Calculated properties

Compound & Symmetry & Case & Method & a [Å] & ⟨dNN⟩ (dopant site, 12-fold coordination) [Å] & Relative variation of the volume per atom [%] \\
\hline
Rh & Fm-3m & V substituting for Rh, 3.7% V & DFT (r2SCAN) & 3.796 & 2.640 & -0.261 \\